## amorphous Al23Si14.1O62.8
r²SCAN+rVV10 results
remark: a learned potential made the glass; this method failed its lab check; its conductivities tend to be low
thermal conductivity (Allen-Feldman, 300 K): 1.11 W/(m K)
300 K thermal diffusivity: 0.530 mm²/s

## amorphous Al29.9La6.3Ti3.1O60.6
r²SCAN+rVV10 results
remark: a learned potential made the glass; this method failed its lab check; its conductivities tend to be low
thermal conductivity (Allen-Feldman, 300 K): 1.14 W/(m K)
300 K thermal diffusivity: 0.481 mm²/s

## amorphous Ti65Zr35 oxide
r²SCAN+rVV10 results
remark: a learned potential made the glass; this method failed its lab check; its conductivities tend to be low
thermal conductivity (Allen-Feldman, 300 K): 1.13 W/(m K)
300 K thermal diffusivity: 0.431 mm²/s

## amorphous Hf23.1Zr5.8Al3.4Si1.7O66.1
r²SCAN+rVV10 results
remark: a learned potential made the glass; this method failed its lab check; its conductivities tend to be low
thermal conductivity (Allen-Feldman, 300 K): 0.874 W/(m K)
300 K thermal diffusivity: 0.341 mm²/s

## amorphous SiO2-La2O3 (molar ratio 96.9:3.1)
r²SCAN+rVV10 results
remark: a learned potential made the glass; the cells have voids; this method failed its lab check; its conductivities tend to be low
thermal conductivity (Allen-Feldman, 300 K): 0.848 W/(m K)
300 K thermal diffusivity: 0.523 mm²/s

## amorphous Nb10.5Ti10.5Ta9O69.9
r²SCAN+rVV10 results
remark: a learned potential made the glass; this method failed its lab check; its conductivities tend to be low
thermal conductivity (Allen-Feldman, 300 K): 0.829 W/(m K)
300 K thermal diffusivity: 0.363 mm²/s

## amorphous Ta26La3.6O70.4
r²SCAN+rVV10 results
remark: a learned potential made the glass; this method failed its lab check; its conductivities tend to be low
thermal conductivity (Allen-Feldman, 300 K): 0.650 W/(m K)
300 K thermal diffusivity: 0.301 mm²/s

## amorphous Zn69Hf26Si5 oxide
r²SCAN+rVV10 results
remark: a learned potential made the glass; this method failed its lab check; its conductivities tend to be low
thermal conductivity (Allen-Feldman, 300 K): 0.733 W/(m K)
300 K thermal diffusivity: 0.281 mm²/s

## amorphous Hf21.8Si8.5Y6.7O47.9N15.1
r²SCAN+rVV10 results
remark: a learned potential made the glass; this method failed its lab check; its conductivities tend to be low
thermal conductivity (Allen-Feldman, 300 K): 0.735 W/(m K)
300 K thermal diffusivity: 0.316 mm²/s

## amorphous SbTeS (atomic ratio Sb:Te:S = 5:22:73)
r²SCAN+rVV10 results
remark: a learned potential made the glass; this method failed its lab check; its conductivities tend to be low
thermal conductivity (Allen-Feldman, 300 K): 0.146 W/(m K)
300 K thermal diffusivity: 0.111 mm²/s

## amorphous Si50La30Hf20 oxide
r²SCAN+rVV10 results
remark: a learned potential made the glass; this method failed its lab check; its conductivities tend to be low
thermal conductivity (Allen-Feldman, 300 K): 0.606 W/(m K)
300 K thermal diffusivity: 0.298 mm²/s

## amorphous Ge30S49Te21
r²SCAN+rVV10 results
remark: a learned potential made the glass; this method failed its lab check; its conductivities tend to be low
thermal conductivity (Allen-Feldman, 300 K): 0.162 W/(m K)
300 K thermal diffusivity: 0.130 mm²/s

## amorphous Zr28Hf3.4Al2.4O66.3
r²SCAN+rVV10 results
remark: a learned potential made the glass; this method failed its lab check; its conductivities tend to be low
thermal conductivity (Allen-Feldman, 300 K): 1.02 W/(m K)
300 K thermal diffusivity: 0.408 mm²/s

## amorphous La26Hf9.8Zr1.9O62.3
r²SCAN+rVV10 results
remark: a learned potential made the glass; this method failed its lab check; its conductivities tend to be low
thermal conductivity (Allen-Feldman, 300 K): 0.737 W/(m K)
300 K thermal diffusivity: 0.335 mm²/s

## amorphous In55Zn35Al10 oxide
r²SCAN+rVV10 results
remark: a learned potential made the glass; this method failed its lab check; its conductivities tend to be low
thermal conductivity (Allen-Feldman, 300 K): 0.757 W/(m K)
300 K thermal diffusivity: 0.298 mm²/s

## amorphous Ta16.2Bi9.7Al3.9Nb2.6O67.5
r²SCAN+rVV10 results
remark: a learned potential made the glass; this method failed its lab check; its conductivities tend to be low
thermal conductivity (Allen-Feldman, 300 K): 0.606 W/(m K)
300 K thermal diffusivity: 0.282 mm²/s